Computed values

We ran r²SCAN+rVV10 on a (010) slab of orthorhombic NaPrSnSe<sub>3</sub> (Imm2) and found that its specific surface energy is 0.72 J/m².

We ran r2SCAN meta-GGA on a (010) slab of orthorhombic PON (Pca2<sub>1</sub>) and found that its specific surface energy is 0.03 J/m².

When a (100) slab of orthorhombic LaNbO<sub>4</sub> (Cmc2<sub>1</sub>) is calculated with r2SCAN meta-GGA, the specific surface energy is 1.03 J/m².

When the (10-11) surface of Pt6SbAsTe2 (P-6m2) is calculated with r²SCAN+D4, the specific surface energy is 0.90 J/m².

We ran r2SCAN meta-GGA on a (121) slab of LuAlO<sub>3</sub> perovskite and found that its specific surface energy is 1.74 J/m².

We ran r2SCAN meta-GGA on a (103) slab of orthorhombic Hf<sub>3</sub>C<sub>2</sub>N (Immm) and found that its specific surface energy is 1.77 J/m².

When a (010) slab of orthorhombic IrPtP<sub>4</sub> (Pbca) is calculated with r2SCAN meta-GGA, the specific surface energy is 1.73 J/m².

We ran r2SCAN meta-GGA on a (10-11) slab of hexagonal CaGa<sub>2</sub>N<sub>2</sub> (P6<sub>3</sub>/mmc) and found that its specific surface energy is 1.37 J/m².